| Compound | Space group | Method | Formation enthalpy [eV per atom] |
|---|---|---|---|
| As2Sb2SeTe5 | Cm | PET-OMAD-S (machine-learned potential) | -0.08 |